First-principles data

We ran SevenNet-0 (machine-learned potential) on Co₄MnEr (F-43m) and found that its aggregate compressional wave velocity V_P is 4.099 km s⁻¹, its speed of sound (shear waves, polycrystal) is 1.810 km s⁻¹ and its Debye temperature from elastic constants is 255.3 K.

We ran PET-MAD-S 1.6+D3(BJ) (machine-learned potential) on Al₂GaP₃ (I-4m2) (biaxial ε_∥ = -2%, (001) plane) and found that its atomic volume is 19.7 A^3/atom.

When BiLaBa₂O₆ (C2/m) ([010] axis strained uniaxially by -3%) is calculated with PBEsol (remark: without LO-TO splitting), the ω_max(Γ) is 642 1/cm.

When PbCs₂H₄ (I4/mmm) is calculated with PBEsol+SOC, the bulk modulus B is 18 GPa.

We ran HSE06 on InGa2Al3P6 (P3m1) and found that its atomic volume is 21.2 A^3/atom.

We ran GFN1-xTB (tight binding) on In₄P₃Sb (Amm2) (+1.5% (100) biaxial strain, out-of-plane dimension fixed) (remark: without LO-TO splitting) and found that its ω_max(Γ) is 308 1/cm.

We ran HSE06 on zincblende gallium monoarsenide ([111] axis strained uniaxially by +3.6%) and found that its calculated E_g (direct) is 1.024 eV, its strain energy E_s is 12.37 meV atom⁻¹ and its axial stress under uniaxial loading (tensile positive) is 4.856 GPa. In the lab, unstrained GaAs (sphalerite, F-43m) shows a band gap of 1.43 eV (at Γ).

We ran RPA@r2SCAN on PbTa₃ (P4/mmm) and found that its heat of formation is 0.14 eV/atom.

When Li₂KBN₂ (I4/mmm) is calculated with PBEsol, the total (electronic + ionic) dielectric constant is 11.7.

We ran HSE06 on Mn2FeGa (F-43m) (-3% biaxial strain in the (001) plane, other dimensions held) and found that its calculated band gap is 0.00 eV.

We ran optB88-vdW on PdNiSc₂ (P4/mmm) and found that its heat of formation is -0.76 eV/atom.

When Hf₃Ta₂Zr (P4/mmm) is calculated with SevenNet-0 (machine-learned potential), the softest optical mode frequency at q = 0 (negative if unstable) is 42.76 1/cm.

When KAuO2 (Cmcm) is calculated with PBEsol, the softest optical mode frequency at q = 0 (negative if unstable) is 84.00 1/cm, the κ_l,avg (300 K) is 4.490 W/(m K) and the directionally averaged lattice thermal conductivity at 300 K without isotope scattering is 4.501 W/(m K).

When MoTi₂TaP₄ (Pmm2) is calculated with PBEsol, the heat of formation is -1.01 eV/atom.

When HgCd₅Se₄Te₂ (P3m1) ([11-20] axis strained uniaxially by +4.5%) is calculated with MACE-MPA-0+D3(BJ) (machine-learned potential), the softest optical mode frequency at q = 0 (negative if unstable) is 14.96 1/cm.

We ran SevenNet-0 (machine-learned potential) on Al₂In₃P₂Sb₃ (R3m) (+3% (0001) biaxial strain, out-of-plane dimension fixed) and found that its strain energy E_s is 15.85 meV atom⁻¹ and its mean in-plane stress (negative in compression) is 2.642 GPa.

We ran r2SCAN on CrInO₂ (R-3m) (+1.5% (11-20) biaxial strain, out-of-plane dimension fixed) (remark: without LO-TO splitting) and found that its ω_max(Γ) is 580 1/cm.

When HgCdTe₂ (P-4m2) (at 8 gigapascals) is calculated with r2SCANh, the calculated band gap is 1.15 eV.

We ran PBEsol on zinc silicon nitride (P3m1) ([11-20] axis strained uniaxially by -0.75%) and found that its strain energy E_s is 0.576 meV atom⁻¹ and its axial stress under uniaxial loading (tensile positive) is -2.017 GPa.

When Zn₂PtSrSi (I4mm) is calculated with rMS-RPBEl, the mean density of states in a window of roughly ±0.2 eV centred on E_F is 0.336 states/eV per atom.

When AlRhPt₂ (P4/mmm) is calculated with r2SCAN, the heat of formation is -0.66 eV/atom.

We ran rVV10 on anhydrite (anhydrous calcium sulfate) ([100] axis strained uniaxially by -1.6%) and found that its calculated band gap is 6.01 eV.

When VW (Fd-3m) is calculated with HISS+SOC, the atomic volume is 14.4 A^3/atom.

When CuNaSe (P6₃/mmc) is calculated with PBEsol, the Hill shear modulus is 22.86 GPa, the isotropic Young's modulus in the Voigt–Reuss–Hill (VRH) scheme is 58.39 GPa, the C11 is 129.3 GPa, the C12 is 61.56 GPa, the C13 is 16.66 GPa and the C33 is 37.57 GPa.

When Ga₂Pd₂Ge (P-3m1) is calculated with r2SCAN, the mean density of states in a window of roughly ±0.2 eV centred on E_F is 0.261 states/eV per atom, the free-carrier plasma energy averaged over all directions is 5.511 eV, the ħω_p,ab is 6.166 eV, the Drude plasma frequency for light polarized along c is 3.884 eV, the ρ_0λ averaged over transport directions is 14.82 10⁻¹⁶ Ω m² and the ab-plane ρ × λ is 12.06 10⁻¹⁶ Ω m².

When nickel(II) metavanadate (C2/m) is calculated with PBEsol+U+SOC, the maximum atom-resolved spin moment is 1.730 μB and the largest absolute orbital contribution to an atom's magnetic moment is 0.172 μB.

We ran PBEsol+SOC on GaTlFr₂Cl₆ (Fm-3m) and found that its heat of formation is -1.49 eV/atom.

We ran B3PW91 on LaBrI₂ (Cmcm) (biaxial ε_∥ = -1.5%, (010) plane) and found that its calculated E_g (direct) is 3.686 eV.

We ran r2SCAN-L on Pt₂Nb (I4/mmm) and found that its heat of formation is -0.68 eV/atom.

When GaKGeS₄ (I-4) is calculated with PBEsol+D3(BJ), the atomic volume is 24.1 A^3/atom.

We ran HISS on HfScMg (P4/nmm) and found that its atomic volume is 23.4 A^3/atom.

We ran PBEsol on B₄PAs₂Sb (Pmm2) and found that its atomic volume is 14.1 A^3/atom.